r²SCAN gives Al_{Ga} (site 5 of 7) in Ga7P3As3Sb (R3m) (substituted fraction x = 1/21) a substitutional energy of -0.42 eV.

GGA-PBEsol predicts that Cu_{Mg} (site 1 of 5) in YMg15 (P-6m2) (substituted fraction x = 1/45) has an average DOS within approximately ±0.4 eV of the Fermi level of 0.476 states/eV per atom.

HSE predicts that Al substituting for Ge in LaIr2SnGe (P4/nmm) (1 in 8) has an average DOS within approximately ±0.4 eV of the Fermi level of 0.460 states/eV per atom.

HSE predicts that a neutral H interstitial in La2RhAl4Ge2 (C2/m) (36-atom cell, from the pure elements) (remark: doubtful: it includes the strain energy of another functional's geometry) has a defect formation enthalpy ΔHf of -0.55 eV.

r²SCAN gives neutral V_{Sn} (5-fold site) in Sn3GaRh4La2 (P-4m2) (30-atom host supercell, chemical potentials taken from the elemental phases) a defect formation enthalpy ΔHf of 2.72 eV.

PBEsol+DMFT gives In_{Sb} in A15 V3Sb (Pm-3n) (substituted fraction x = 1/8) a largest lasting magnetic moment of any d shell in the paramagnetic regime of 0.223 μB and a max. instantaneous d moment of 1.922 μB.

GGA-PBEsol predicts that GaAlZn2Au4La2 (C222) has a formation energy from the elements of -0.63 eV per atom.

r²SCAN gives Mn2CuSe4 (Fd-3m) a unit-cell edge length a of 10.46 Å.